Computed values

| crystal | symmetry | method | mean Rb–neighbor distance (6 nearest neighbors) [Å] | mean K–neighbor distance (6 nearest neighbors) [Å] |
|---|---|---|---|---|
| monoclinic BiLaRbKSe4 | P2/m | DFT-r2SCAN | 3.403 | 3.418 |